Calculated properties

[LAK on r2SCAN+rVV10 geometries] 2H-MoSe₂:P (P63/mmc, [P] = 5.0×10²⁰ cm⁻³, 1.56% of Se sites), bulk layered compound, periodic impurities in the neutral charge state, lattice vectors from r2SCAN+rVV10 before doping, SOC off (remark: not checked against measurements): share of the conduction band edge on P = 0.2 %, spin splitting of the conduction band edge (minority minus majority) = 0.002 eV